First-principles data

r2SCAN ΔSCF on r2SCAN+rVV10 geometries gives a Hf atom (in Br2Hf; bonded to 2 Br, and to 3 O of the surface) of the adsorbed product of the step O-H* + O-HfBr3* → (O)2HfBr2* + HBr (earlier: HfBr4 binds at O-H and loses Br as HBr) on hydroxylated (-111) surface of monoclinic HfO₂ with 2.3 terminal and 2.3 bridging OH groups per nm² (at a coverage of 0.76/nm²) (remark: not checked against measurements; the product may have lower forms; less sure for a transition metal in a compound) a core-level Hf 4f7/2 binding-energy shift (relative to Hf bonded to 4 Br in gaseous HfBr4) of -2.64 eV, an initial-state part of the Hf 4f7/2 shift (relative to Hf bonded to 4 Br in gaseous HfBr4) of -1.84 eV and a final-state (screening) part of the Hf 4f7/2 shift (relative to Hf bonded to 4 Br in gaseous HfBr4) of -0.80 eV.